Simulation summary

## tetragonal CrAg8 (I4/mmm, #139)
r2SCAN meta-GGA results
electronic DOS in a window of about ±0.2 eV centered on the Fermi energy: 0.271 states/eV per atom
spin polarization near the Fermi level: -11.48 %
maximum local spin moment: 4.125 μB

## monoclinic Fr2K2Br3Cl (Pm, #6)
HSE06 hybrid DFT results
ΔEf: -1.92 eV per atom

## orthorhombic TiAuAl (Immm, #71)
DFT (PBEsol) results
remark: without LO-TO splitting
highest-frequency Γ mode without LO–TO splitting: 354 cm^-1

## triclinic CuO2F6 (P-1, #2), at a pressure of 1 GPa
HSE06+D3(BJ) results
minimum optical phonon frequency ω_min at the Γ point (imaginary modes negative): 50.06 cm^-1